SeO3 (space group Cmcm), pressure: 4 GPa / HSE06+D3 / theoretical direct gap E_g,dir 3.889 eV
B2SbAs (space group Cm), +1% uniaxial deformation along [100] / WC / theoretical direct gap E_g,dir 0.615 eV
In2Zn2S5 (space group R3m), -1.5% biaxial strain parallel to (11-20) / HSE06+D3 / theoretical direct gap E_g,dir 1.161 eV / total energy per atom referenced to zero strain 2.657 meV/atom / average in-plane stress (tensile positive) -1.566 GPa [measured: unstrained In2Zn2S5 (IIIa, R3m): band gap 2.65 eV (77 K, direct, E perpendicular to c, reflection)]
TeSe2 (space group P4_12_12) / SCAN / theoretical direct gap E_g,dir 1.150 eV
Ag3CuSe2 (space group R-3m) / HSEsol / theoretical direct gap E_g,dir 2.197 eV
CFN (space group I4mm), pressure: 4 GPa / HSE06+D3 / theoretical direct gap E_g,dir 8.145 eV
Sb4N6Se (space group Pnnm) / PBEsol+D3(BJ) / theoretical direct gap E_g,dir 0.264 eV
Pb7SSe5Te (space group R3m) / DFT-PBEsol / theoretical direct gap E_g,dir 0.254 eV
C3H9ClSi (space group P2_1/m), pressure: 0.5 GPa / vdW-DF3-opt1 / theoretical direct gap E_g,dir 5.810 eV
MgZrIrAl (space group F-43m) / DFT (LDA) / theoretical direct gap E_g,dir 1.451 eV
CsScS2 (space group P63/mmc) / DD-RSH-CAM / theoretical direct gap E_g,dir 4.174 eV
HfCs2Cl4Br2 (space group C2/m) / DFT (LDA) / theoretical direct gap E_g,dir 3.640 eV